Relaxed structures from a DFT study of As on Ga's site at the Ga core of the 90° Shockley partial in GaP (F-43m)

They can include metastable forms and reference structures, such as a clean host or a free molecule. Learned potentials proposed many of the starting structures, and made any amorphous part.

The defect in the dipole's cell (AsGa287P288, charge +2), relaxed in r2SCAN:
576
Lattice="18.8726 -18.9398 0.0166 21.1277 18.9398 -0.0294 0 0 15.4207" pbc="T T T"
Ga 21.841 -15.374 0.014
P 15.072 -13.012 0.011
P 21.745 -13.013 0.008
Ga 17.304 -12.22 0.011
P 10.559 -9.86 0.021
P 17.276 -9.853 0.007
Ga 19.507 -9.072 0.005
P 19.547 -6.706 0.003
P 26.159 -6.717 0
Ga 28.376 -5.966 0.019
Ga 8.264 -5.883 0.014
Ga 21.776 -5.916 0
P 28.44 -3.599 0.014
P 8.172 -3.517 0.013
P 21.902 -3.55 -0.003
Ga 3.652 -2.756 0.015
P 17.866 -0.412 -0.004
Ga 1.045 0.401 0.017
P 34.08 2.713 0.003
P 20.352 2.765 -0.008
Ga 16.056 3.589 -0.004
Ga 22.596 3.569 -0.009
Ga 36.306 3.564 -0.012
P 16.059 5.929 0.002
P 22.691 5.927 -0.004
P 29.434 5.864 0.033
Ga 18.28 6.711 -0.004
Ga 24.933 6.707 0.001
Ga 31.679 6.685 0
P 11.671 9.045 -0.011
P 18.291 9.063 0.001
P 24.96 9.073 -0.002
Ga 13.878 9.811 0.025
Ga 20.505 9.863 -0.007
Ga 27.195 9.864 0.01
P 20.462 12.224 -0.01
P 27.166 12.236 -0.006
Ga 16.049 12.943 -0.007
Ga 22.678 13.018 -0.012
P 22.565 15.379 -0.022
Ga 18.123 16.148 -0.021
P 3.297 -0.401 0.073
Ga 7.59 0.404 0.054
As 13.387 0.558 0.125
Ga 29.421 3.475 0.088
P 13.852 12.155 0.067
Ga 30.66 -2.896 0.223
P 31.263 -0.603 0.749
Ga 10.775 0.604 1.543
P 33.329 -0.602 1.641
P 11.753 -3.443 1.794
P 10.526 2.888 1.835
P 16.322 -16.17 1.935
Ga 18.538 -15.368 1.94
P 18.426 -13.009 1.936
P 25.036 -12.978 1.916
Ga 13.914 -12.255 1.94
Ga 20.643 -12.222 1.935
P 13.91 -9.866 1.934
P 20.612 -9.862 1.931
P 27.216 -9.856 1.915
Ga 16.154 -9.072 1.937
Ga 22.825 -9.069 1.93
Ga 29.438 -9.142 1.928
P 29.433 -6.81 1.934
P 16.197 -6.694 1.938
P 22.858 -6.711 1.927
P 9.445 -6.636 1.939
Ga 18.447 -5.919 1.932
Ga 25.074 -5.938 1.925
Ga 11.704 -5.842 1.875
P 18.577 -3.55 1.935
P 25.169 -3.576 1.92
Ga 33.751 -2.924 1.932
Ga 20.83 -2.75 1.921
Ga 27.384 -2.825 1.935
Ga 14.086 -2.727 1.878
P 27.711 -0.465 1.866
P 21.158 -0.396 1.905
P 14.617 -0.348 1.908
Ga 16.865 0.432 1.917
Ga 23.425 0.408 1.855
Ga 37.751 0.411 1.894
P 4.069 2.766 1.925
P 17.062 2.777 1.935
P 23.707 2.76 1.909
Ga 32.84 3.433 1.932
Ga 25.988 3.524 1.917
Ga 6.231 3.619 1.897
Ga 12.725 3.645 1.932
Ga 19.289 3.571 1.924
P 32.795 5.838 1.919
P 19.366 5.924 1.925
P 26.059 5.897 1.923
P 12.765 5.97 1.911
Ga 8.356 6.75 1.875
Ga 14.982 6.711 1.935
Ga 21.591 6.722 1.923
P 14.983 9.05 1.947
P 21.616 9.082 1.923
P 28.335 9.065 1.938
Ga 17.189 9.841 1.93
Ga 23.844 9.875 1.924
P 17.148 12.193 1.93
P 23.812 12.24 1.919
Ga 19.345 13 1.919
Ga 26.04 13.044 1.924
P 19.232 15.359 1.906
Ga 21.424 16.168 1.904
P 21.104 18.529 1.907
Ga 9.439 -9.036 1.952
Ga 31.628 -6.059 2.038
P 4.822 -3.529 1.95
Ga 7.05 -2.686 1.978
Ga 4.44 0.411 1.983
Ga 28.315 6.673 1.964
P 6.74 -0.327 2.103
P 30.493 2.653 2.066
P 31.588 -3.721 2.172
Ga 29.863 0.364 2.377
P 11.331 -0.383 3.593
Ga 26.607 0.384 3.745
Ga 34.299 0.386 3.715
Ga 26.113 -9.11 3.848
P 12.812 -6.633 3.835
P 28.331 -3.772 3.849
P 21.896 -3.556 3.848
Ga 24.123 -2.768 3.843
Ga 10.723 -2.699 3.782
P 24.399 -0.41 3.818
P 36.595 -0.415 3.761
Ga 1.067 0.405 3.841
Ga 20.082 0.409 3.848
P 34.051 2.736 3.837
P 13.759 2.781 3.835
P 20.357 2.763 3.848
P 7.275 2.889 3.846
Ga 22.603 3.561 3.84
Ga 36.299 3.552 3.826
Ga 9.451 3.691 3.822
P 22.7 5.926 3.846
P 9.462 6.014 3.799
Ga 11.674 6.736 3.848
Ga 24.942 6.715 3.848
P 11.67 9.069 3.85
P 24.978 9.089 3.848
P 20.457 12.217 3.846
P 27.216 12.288 3.847
Ga 22.67 13.011 3.844
P 22.551 15.371 3.834
Ga 18.123 16.168 3.825
P 19.646 -16.173 3.866
Ga 21.848 -15.374 3.871
P 15.068 -13.023 3.863
P 21.742 -13.018 3.863
Ga 17.301 -12.228 3.862
Ga 23.942 -12.225 3.859
P 10.56 -9.867 3.873
P 17.277 -9.861 3.86
P 23.907 -9.875 3.856
Ga 19.508 -9.076 3.858
Ga 12.794 -9.032 3.854
P 26.117 -6.772 3.853
P 19.548 -6.712 3.855
Ga 28.338 -6.093 3.861
Ga 15.074 -5.866 3.851
Ga 21.775 -5.918 3.853
Ga 8.331 -5.787 3.875
P 34.84 -3.623 3.876
P 15.17 -3.474 3.855
P 8.342 -3.367 3.877
Ga 3.63 -2.764 3.867
Ga 17.475 -2.74 3.853
P 3.298 -0.405 3.866
P 17.804 -0.389 3.89
Ga 13.527 0.432 3.883
P 27.08 2.714 3.87
Ga 15.975 3.564 3.861
P 16.051 5.914 3.86
P 29.429 5.858 3.918
Ga 18.268 6.702 3.854
Ga 31.681 6.674 3.856
P 18.288 9.055 3.854
Ga 13.887 9.802 3.884
Ga 20.499 9.858 3.851
Ga 27.218 9.897 3.858
P 13.87 12.136 3.923
Ga 16.05 12.959 3.864
Ga 29.407 3.468 3.985
Ga 30.447 -2.925 4.102
Ga 7.714 0.585 4.112
P 29.881 -0.617 4.645
Ga 9.925 0.589 5.205
P 27.805 -0.61 5.511
P 33.422 -0.468 5.691
Ga 37.727 0.401 5.7
P 10.525 2.828 5.693
Ga 8.363 6.744 5.747
P 21.117 18.541 5.735
P 16.301 -16.177 5.785
Ga 18.525 -15.378 5.792
P 18.417 -13.016 5.793
P 25.037 -12.978 5.798
Ga 13.948 -12.215 5.79
Ga 20.636 -12.229 5.792
P 20.604 -9.868 5.788
P 27.22 -9.857 5.776
P 13.926 -9.839 5.779
Ga 16.164 -9.052 5.781
Ga 22.818 -9.078 5.782
Ga 29.437 -9.125 5.799
Ga 9.44 -9.037 5.801
P 29.433 -6.788 5.807
P 16.201 -6.679 5.771
P 22.845 -6.722 5.783
P 9.447 -6.639 5.8
Ga 25.062 -5.963 5.782
Ga 18.45 -5.912 5.778
Ga 11.702 -5.83 5.783
P 4.797 -3.557 5.787
P 25.135 -3.61 5.78
P 18.577 -3.549 5.772
P 11.755 -3.432 5.785
Ga 27.346 -2.918 5.761
Ga 20.828 -2.752 5.773
Ga 33.733 -2.833 5.788
Ga 7.01 -2.701 5.793
Ga 14.075 -2.681 5.818
P 21.146 -0.398 5.772
Ga 4.284 0.402 5.825
Ga 16.689 0.412 5.826
Ga 23.385 0.419 5.758
P 4.06 2.768 5.786
P 17.034 2.76 5.784
P 23.687 2.768 5.775
Ga 32.923 3.541 5.804
Ga 6.232 3.617 5.797
Ga 12.721 3.593 5.771
Ga 19.265 3.554 5.773
Ga 25.953 3.551 5.772
P 12.757 5.938 5.765
P 19.363 5.915 5.778
P 26.047 5.916 5.783
P 32.844 5.91 5.781
Ga 14.968 6.703 5.792
Ga 21.588 6.711 5.774
Ga 28.3 6.697 5.819
P 14.982 9.045 5.808
P 21.614 9.072 5.776
P 28.33 9.08 5.793
Ga 17.19 9.832 5.783
Ga 23.841 9.861 5.775
P 17.156 12.182 5.781
P 23.803 12.225 5.77
Ga 19.347 13.008 5.772
Ga 26.028 13.024 5.77
P 19.232 15.37 5.757
Ga 21.427 16.177 5.76
Ga 31.638 -6.048 5.863
P 31.606 -3.707 5.948
P 6.476 -0.384 5.863
P 14.39 -0.327 5.922
P 30.688 2.701 5.926
Ga 31.286 0.406 6.231
P 9.784 -0.379 7.391
Ga 10.393 -2.675 7.623
P 24.546 -0.407 7.624
Ga 26.856 0.387 7.578
Ga 34.536 0.372 7.572
Ga 9.484 3.635 7.635
P 19.638 -16.174 7.722
Ga 21.839 -15.374 7.725
P 15.072 -13.01 7.721
P 21.746 -13.013 7.719
Ga 17.302 -12.215 7.721
Ga 23.94 -12.188 7.714
P 10.559 -9.859 7.731
P 17.272 -9.845 7.716
P 23.921 -9.839 7.711
Ga 12.8 -9.053 7.711
Ga 19.505 -9.067 7.715
Ga 26.135 -9.07 7.704
P 12.84 -6.671 7.69
P 19.542 -6.701 7.712
P 26.16 -6.717 7.711
Ga 28.378 -5.97 7.73
Ga 8.261 -5.883 7.728
Ga 15.097 -5.899 7.707
Ga 21.772 -5.914 7.71
P 28.442 -3.602 7.725
P 34.833 -3.647 7.702
P 8.172 -3.52 7.726
P 15.224 -3.534 7.701
P 21.896 -3.548 7.705
Ga 3.652 -2.755 7.726
Ga 17.497 -2.755 7.705
Ga 24.129 -2.754 7.7
P 17.837 -0.405 7.699
P 36.741 -0.422 7.66
Ga 1.046 0.401 7.727
Ga 20.072 0.409 7.687
P 27.116 2.733 7.673
P 34.081 2.714 7.714
P 7.33 2.777 7.698
P 20.345 2.762 7.703
P 13.824 2.887 7.705
Ga 16.015 3.618 7.709
Ga 22.588 3.567 7.7
Ga 36.306 3.565 7.699
P 22.689 5.925 7.706
P 29.434 5.864 7.743
P 9.462 5.972 7.662
P 16.081 5.955 7.715
Ga 11.671 6.718 7.691
Ga 18.288 6.728 7.707
Ga 24.93 6.705 7.712
Ga 31.679 6.686 7.71
P 11.671 9.051 7.7
P 18.3 9.077 7.712
P 24.958 9.071 7.708
Ga 13.879 9.815 7.736
Ga 20.51 9.871 7.704
Ga 27.194 9.863 7.72
P 20.466 12.23 7.7
P 27.164 12.233 7.705
Ga 16.05 12.945 7.703
Ga 22.68 13.021 7.698
P 22.565 15.381 7.689
Ga 18.124 16.15 7.689
P 3.296 -0.4 7.782
Ga 7.58 0.396 7.768
Ga 29.42 3.475 7.798
P 13.853 12.159 7.778
Ga 30.661 -2.897 7.934
Ga 13.386 0.594 7.94
P 31.264 -0.604 8.459
Ga 11.162 0.59 9.005
P 33.329 -0.602 9.352
P 11.768 -3.427 9.501
P 10.555 2.832 9.538
P 16.322 -16.169 9.646
P 18.425 -13.008 9.645
P 25.039 -12.981 9.626
Ga 20.642 -12.221 9.645
P 13.909 -9.863 9.644
P 20.611 -9.86 9.64
P 27.218 -9.859 9.626
Ga 16.152 -9.064 9.648
Ga 22.825 -9.068 9.64
Ga 29.44 -9.145 9.641
P 29.434 -6.811 9.647
P 16.192 -6.685 9.65
P 22.856 -6.71 9.636
P 9.45 -6.632 9.649
Ga 18.443 -5.914 9.642
Ga 25.073 -5.937 9.635
Ga 11.706 -5.82 9.585
P 25.168 -3.575 9.628
P 18.572 -3.547 9.642
Ga 33.751 -2.924 9.643
Ga 27.383 -2.826 9.644
Ga 14.115 -2.7 9.608
Ga 20.824 -2.748 9.63
P 27.709 -0.466 9.573
P 21.154 -0.395 9.606
Ga 16.845 0.406 9.649
Ga 23.42 0.409 9.561
Ga 37.753 0.412 9.605
P 4.067 2.764 9.634
P 17.054 2.764 9.631
P 23.706 2.761 9.616
Ga 32.84 3.434 9.642
Ga 25.987 3.525 9.626
Ga 6.233 3.613 9.602
Ga 19.272 3.565 9.632
Ga 12.713 3.68 9.597
P 32.795 5.839 9.63
P 19.368 5.921 9.634
P 26.059 5.898 9.633
P 12.769 6 9.634
Ga 8.362 6.746 9.583
Ga 14.984 6.725 9.639
Ga 21.59 6.721 9.634
P 21.617 9.082 9.634
P 28.336 9.066 9.648
Ga 17.192 9.849 9.64
Ga 23.843 9.874 9.635
P 17.15 12.199 9.641
P 23.812 12.24 9.629
Ga 19.348 13.004 9.629
Ga 26.039 13.043 9.634
P 19.233 15.362 9.617
Ga 21.425 16.17 9.615
P 21.108 18.531 9.62
Ga 18.538 -15.367 9.65
Ga 13.914 -12.252 9.65
Ga 9.44 -9.031 9.662
Ga 31.629 -6.059 9.75
P 4.822 -3.531 9.66
Ga 7.051 -2.689 9.69
P 14.649 -0.386 9.685
Ga 4.438 0.41 9.694
Ga 28.315 6.674 9.675
P 14.988 9.062 9.659
P 6.728 -0.333 9.815
P 30.493 2.654 9.776
P 31.588 -3.721 9.883
Ga 29.862 0.364 10.085
P 11.32 -0.349 11.242
Ga 34.299 0.386 11.426
P 12.813 -6.63 11.544
Ga 10.743 -2.649 11.476
P 24.399 -0.409 11.524
P 36.595 -0.415 11.471
Ga 26.607 0.384 11.452
P 34.051 2.736 11.548
P 13.756 2.773 11.513
Ga 15.967 3.56 11.543
Ga 22.607 3.564 11.548
Ga 36.299 3.552 11.536
Ga 9.467 3.669 11.469
P 9.465 6 11.505
P 22.552 15.371 11.545
Ga 18.123 16.169 11.536
P 19.647 -16.173 11.576
Ga 21.849 -15.375 11.579
P 15.068 -13.023 11.572
P 21.742 -13.019 11.572
Ga 17.301 -12.227 11.571
Ga 23.943 -12.225 11.565
P 10.56 -9.866 11.583
P 17.277 -9.86 11.569
P 23.906 -9.875 11.565
Ga 19.507 -9.076 11.567
Ga 26.113 -9.11 11.556
Ga 12.793 -9.029 11.564
P 26.117 -6.772 11.563
P 19.548 -6.711 11.564
Ga 28.337 -6.093 11.572
Ga 15.077 -5.872 11.578
Ga 21.774 -5.917 11.562
Ga 8.335 -5.778 11.581
P 28.331 -3.772 11.559
P 21.895 -3.555 11.556
P 34.84 -3.623 11.587
P 15.178 -3.486 11.584
P 8.356 -3.36 11.585
Ga 3.631 -2.764 11.576
Ga 24.122 -2.766 11.552
Ga 17.481 -2.744 11.57
P 3.304 -0.404 11.583
P 17.852 -0.396 11.599
Ga 1.071 0.406 11.556
Ga 13.515 0.413 11.568
Ga 20.112 0.41 11.565
P 27.08 2.714 11.579
P 20.363 2.765 11.553
P 7.279 2.886 11.551
P 16.053 5.912 11.564
P 22.702 5.928 11.556
P 29.429 5.858 11.628
Ga 11.672 6.737 11.559
Ga 18.268 6.702 11.558
Ga 24.944 6.716 11.558
Ga 31.681 6.675 11.566
P 11.669 9.07 11.571
P 18.288 9.055 11.563
P 24.979 9.091 11.558
Ga 13.887 9.802 11.594
Ga 20.5 9.858 11.561
Ga 27.22 9.9 11.568
P 13.87 12.136 11.636
P 20.458 12.217 11.557
P 27.219 12.291 11.557
Ga 16.05 12.96 11.575
Ga 22.671 13.012 11.554
Ga 29.406 3.468 11.694
Ga 30.446 -2.925 11.812
Ga 7.705 0.581 11.812
P 29.88 -0.616 12.354
Ga 9.937 0.604 12.852
P 27.805 -0.608 13.221
P 33.421 -0.468 13.401
Ga 37.726 0.401 13.411
P 10.508 2.832 13.389
Ga 12.7 3.572 13.418
Ga 8.362 6.741 13.443
P 21.116 18.54 13.446
P 16.301 -16.177 13.496
Ga 18.525 -15.379 13.502
P 18.417 -13.017 13.502
P 25.036 -12.978 13.506
Ga 13.947 -12.216 13.5
Ga 20.636 -12.23 13.5
P 20.605 -9.868 13.497
P 27.219 -9.858 13.485
P 13.926 -9.841 13.488
Ga 16.167 -9.062 13.495
Ga 22.818 -9.078 13.491
Ga 29.434 -9.122 13.511
Ga 9.441 -9.036 13.51
P 29.431 -6.786 13.52
P 16.208 -6.692 13.488
P 22.846 -6.722 13.492
P 9.448 -6.637 13.508
Ga 25.062 -5.963 13.491
Ga 18.455 -5.918 13.492
Ga 11.703 -5.832 13.49
P 4.799 -3.556 13.497
P 18.587 -3.554 13.485
P 25.135 -3.61 13.489
P 11.747 -3.428 13.492
Ga 27.345 -2.917 13.47
Ga 20.837 -2.753 13.487
Ga 33.732 -2.833 13.499
Ga 7.015 -2.708 13.492
Ga 14.065 -2.722 13.544
P 21.168 -0.401 13.489
Ga 4.293 0.402 13.542
Ga 16.794 0.435 13.528
Ga 23.401 0.419 13.472
P 4.062 2.768 13.497
P 17.051 2.775 13.475
P 23.691 2.77 13.485
Ga 32.922 3.541 13.514
Ga 6.233 3.618 13.495
Ga 19.287 3.563 13.479
Ga 25.957 3.553 13.482
P 12.761 5.918 13.483
P 19.365 5.919 13.486
P 26.049 5.918 13.493
P 32.844 5.909 13.491
Ga 14.969 6.696 13.49
Ga 21.592 6.714 13.484
Ga 28.302 6.699 13.53
P 14.98 9.038 13.518
P 21.614 9.074 13.486
P 28.331 9.082 13.503
Ga 17.188 9.828 13.491
Ga 23.842 9.863 13.486
P 17.155 12.178 13.491
P 23.804 12.226 13.48
Ga 19.346 13.006 13.482
Ga 26.03 13.024 13.479
P 19.232 15.369 13.468
Ga 21.426 16.176 13.47
Ga 31.637 -6.047 13.574
P 6.491 -0.388 13.579
P 14.482 -0.329 13.615
P 30.688 2.701 13.636
P 31.605 -3.706 13.659
Ga 31.285 0.406 13.94
P 9.843 -0.369 15.1
Ga 10.397 -2.69 15.34
P 24.554 -0.408 15.34
Ga 26.861 0.388 15.291
Ga 34.535 0.371 15.282
Ga 9.464 3.654 15.312
P 19.639 -16.175 15.432
Ga 23.938 -12.187 15.421
P 23.919 -9.839 15.421
Ga 12.801 -9.059 15.42
Ga 26.134 -9.07 15.412
P 12.84 -6.676 15.398
Ga 15.1 -5.916 15.42
P 34.832 -3.65 15.412
P 15.232 -3.544 15.416
Ga 17.512 -2.764 15.416
Ga 24.134 -2.755 15.411
P 36.739 -0.423 15.37
Ga 20.102 0.411 15.403
P 27.117 2.734 15.385
P 7.324 2.781 15.408
P 13.817 2.849 15.407
P 9.456 5.982 15.37
Ga 11.668 6.713 15.395
